First-principles data

compound	space group	system	method	result
Ni₂ZnGa	Fm-3m	-	r2SCAN	modulus of rigidity (G) 42 GPa; modulus of elasticity 116 GPa
Zr₃RuO	Cmcm	O self-interstitial	r2SCAN	binding energy for single-O insertion 4.02 eV; ΔV on adding one O atom 8.2 Å3; M_tot(host cell + one O atom) − M_tot(host cell) 0.00 Bohr magnetons
La₄Ir₆O₁₉	I23	-	r2SCAN	modulus of rigidity (G) 63 GPa; modulus of elasticity 164 GPa
Hf₇WO₁₆	Fm-3m	-	r2SCAN0	maximum magnetic moment on an individual atom 1.11 Bohr magnetons; volume magnetization μ0M 0.00 T; energy gain of the FM state over the most stable alternative spin configuration -2 meV per magnetic atom